Task: estimate the AM05 result for MgCaO₂ (R3m, no. 160) (under 4 GPa pressure).
Answer: static dielectric constant ε_0 6.7

Q: What does r2SCAN give for rhombohedral barium titanate (+1.6% (112̄0) biaxial strain, out-of-plane dimension fixed)?
A: The static dielectric constant ε_0 is 29.4.
In experiments on unstrained BaTiO3 (trigonal, R3m), the static permittivity is 500 (173 to 203 K, approximate, below 1e8 Hz).

Task: estimate the r2SCAN result for YInGa₂N₄ (I4̄, no. 82) (-3.6% (001) biaxial strain, out-of-plane dimension fixed).
Answer: static dielectric constant ε_0 10.7

Task: estimate the PBEsol result for Mg₄O₃S (I4̄2m, no. 121) (under 12 GPa pressure).
Answer: static dielectric constant ε_0 9.3

Task: estimate the PBEsol result for Y₂HfZrN₂O₄ (C2, no. 5).
Answer: static dielectric constant ε_0 39.8

Task: estimate the r2SCAN+D3(BJ)-ATM result for alpha-V2O5 (Pmmn).
Answer: static dielectric constant ε_0 17.3
In experiments on V2O5 (Pmmn), the static permittivity is 13.84.

Task: estimate the r2SCAN result for potassium hexachloroniobate(V) (R3̄, no. 148) (under 8 GPa pressure).
Answer: static dielectric constant ε_0 9.4

Task: estimate the r2SCAN result for InGaO₃ (Pcca, no. 54).
Answer: static dielectric constant ε_0 22.3

Task: estimate the r2SCAN+D3(BJ)-ATM result for moganite (silica) ((010)-plane biaxial strain: +1.5%).
Answer: static dielectric constant ε_0 4.4
Measurements on unstrained SiO2 (amorphous) find a static permittivity of 3.9 (298 K).

Q: What does PBEsol give for Ca₂PtO₄ (Cmmm, no. 65)?
A: The static dielectric constant ε_0 is 10.1.

Task: estimate the r2SCAN result for BeCd₂ZnS₄ (R3m, no. 160) (ε_[112̄0] = -2.4%, uniaxial).
Answer: static dielectric constant ε_0 9.4

Task: estimate the r2SCAN result for NaBaAlH6 (F-43m).
Answer: static dielectric constant ε_0 13.6

Q: What does PBEsol give for Ga4AlAs5 (Imm2) (remark: doubtful)?
A: The static dielectric constant ε_0 is 14.9.

Q: What does r2SCAN give for lithium hexafluoroantimonate (Fm3̄m, no. 225)?
A: The static dielectric constant ε_0 is 4.7.

Task: estimate the PBEsol result for ordered AlP₀.₈As₀.₂ (I4̄m2, no. 119).
Answer: static dielectric constant ε_0 10.7

Q: What does r2SCAN give for LaZrTaO₆ (P3̄1c, no. 163)?
A: The static dielectric constant ε_0 is 25.9.